DFT results

formula  case  functional  remark  298 K reaction enthalpy [kJ/mol]
gas-phase insertion Pt(CH3)2(cod) + SiHCl → Pt(SiHClCH3)(CH3)(cod)  cod: 1,5-cyclooctadiene  PBE0-D3(BJ)//ωB97X-D3(BJ)  the same calculation in ωB97M-V missed its lab check on transition metals' reaction enthalpies  -316.7